LaBiO2IBr (space group Imm2) | r2SCAN+rVV10 (remark: doubtful: it includes the strain energy of another functional's geometry) | mixing energy relative to LaBiO2I2 and LaBiO2Br2 in the P4mm structure 9.638 meV atom⁻¹